Computed values

1. B-Ta2O5 (C2/c), C on O's site, on the 8f site with 2 Ta neighbours at a mean 1.92 Å: DD-RSH-CAM (remark: this charge state isn't settled) distance from the C atom to its nearest neighbour, Ta (charge -2) 1.86 Å, displacement of the C atom from the lattice site (charge -2) 0.39 Å